DFT results

PBE+D3(BJ) gives the (010) facet of orthorhombic Ge2N2O (space group Cmc2_1) (11.7 Å film) a computed smallest direct gap of 1.633 eV.
r2SCAN+rVV10 gives the (10-10) facet of rhombohedral Ba4HgCdSn2 (space group R-3m) (5.2 Å film) a surface energy of 0.65 J/m².
PBE predicts that the (100) facet of orthorhombic Si2CGe (space group Pmn2_1) (8.1 Å film) (remark: doubtful: it includes the strain energy of another functional's geometry) has a surface energy of 0.60 J/m².
MACE-MPA-0 (machine-learned potential) predicts that monoclinic ordered Cs1.5Rb0.5Se3 (space group Cm) (remark: doubtful: it relaxed to a cell whose proportions differ from the given one's by over 8%) has a formation energy of -0.84 eV per atom.